crystal; space group; system; functional; remark; isotropic hyperfine interaction with the ²⁹Si nucleus [MHz]; anisotropic ²⁹Si hyperfine constant b (A∥ = a + 2b) [MHz]
4H-SiC; P63mc; Re on Si's site, 4H polytype, charge 0, spin 1/2, on the hexagonal site of Si, about Cs symmetry, nucleus: Si with 4 C at 1.88 to 1.89 Å, 3.14 Å from the atom with the most spin, mean of 2 alike; hybrid DFT (HSE06); "a mean over unlike nuclei or directions; the isotropic part lacks core polarization"; -11.2; -1.31
diamond cubic silicon; Fd3̄m; Zn_Si-Crᵢ associate, charge -1, spin 5/2, about C3v symmetry, nucleus: Si with 4 Si at 2.32 to 2.41 Å and 1 Cr at 2.51 Å, 2.51 Å from the atom with the most spin, mean of 3 alike; r2SCAN on HSE06 geometries; the isotropic part lacks core polarization; 8.90; 0.90